Simulation summary

Within DFT (r2SCAN), a monoclinic Se5SrY4(100) slab in C2/m, no. 12 (d_slab = 11.8 Å) is found to have a surface energy of 0.95 J m⁻².
Within DFT (r2SCAN), a monoclinic Al6NiTi(010) slab in C2/m, no. 12 (d_slab = 3.9 Å) (remark: doubtful: it includes the strain energy of another functional's geometry) is found to have a surface energy of 1.48 J m⁻².
Within vdW-DF-C09, a monoclinic Hf2Ni2Zn3(100) slab in C2/m, no. 12 (d_slab = 8.2 Å) (remark: doubtful: it includes the strain energy of another functional's geometry) is found to have a surface energy of 2.63 J m⁻².
a TiNiSi-type GePtTi(010) slab (d_slab = 7.7 Å) was studied in DFT (r2SCAN), where its surface energy equals 2.04 J m⁻².
The (110) surface of Mg2La3In4 in C2/m (9.0 Å film) was studied in hybrid DFT (HSE06) (remark: doubtful: it includes the strain energy of another functional's geometry), where its surface energy equals 0.82 J m⁻².
a cubic Ba2O6SbTb(110) slab in Fm-3m, no. 225 (d_slab = 6.0 Å) was studied in MACE-MPA-0 (machine-learned potential), where its surface energy equals 1.34 J m⁻².
a monoclinic Ge2MoSi4Ta2(001) slab in C2, no. 5 (d_slab = 19.8 Å) was studied in hybrid DFT (HSE06) (remark: doubtful: it includes the strain energy of another functional's geometry), where its surface energy equals 2.12 J m⁻².
a monoclinic Pd5Se(100) slab in C2/m, no. 12 (d_slab = 7.7 Å) was studied in DFT-LDA (remark: doubtful: it includes the strain energy of another functional's geometry), where its surface energy equals 1.04 J m⁻².
Within DFT-LDA, a monoclinic F7SrTa(010) slab in P21/m, no. 11 (d_slab = 14.4 Å) (remark: doubtful: it includes the strain energy of another functional's geometry) is found to have a surface energy of 0.37 J m⁻².
The (110) surface of Hf3Zr2C2N3 in I4mm (4.6 Å film) was studied in DFT (r2SCAN), where its surface energy equals 1.81 J m⁻².
Within r2SCAN+D4, an orthorhombic ordered Hg0.6Zn0.4Se0.2Te0.8(010) slab in Imm2, no. 44 (d_slab = 8.9 Å) (remark: doubtful: it includes the strain energy of another functional's geometry) is found to have a surface energy of 0.29 J m⁻².
a tetragonal Co3Zn(110) slab in P4/mmm, no. 123 (d_slab = 7.1 Å) was studied in DFT-LDA (remark: doubtful: it includes the strain energy of another functional's geometry), where its surface energy equals 2.63 J m⁻².
a monoclinic FeNbO6Sr2(010) slab in P21/c, no. 14 (d_slab = 8.3 Å) was studied in r2SCAN+rVV10 (remark: not the ground state), where its surface energy equals 1.46 J m⁻².
Within DFT (PBEsol), a tetragonal CaO8V2Zr(100) slab in I-4m2, no. 119 (d_slab = 7.0 Å) is found to have a surface energy of 0.45 J m⁻².
Within WC, a double perovskite Ca2CrO6Sb(010) slab (d_slab = 8.3 Å) (remark: doubtful: it includes the strain energy of another functional's geometry) is found to have a surface energy of 0.96 J m⁻².
Within hybrid DFT (HSE06), an orthorhombic AlCo6Ga5(010) slab in Cmmm, no. 65 (d_slab = 12.0 Å) (remark: doubtful: it includes the strain energy of another functional's geometry) is found to have a surface energy of 1.74 J m⁻².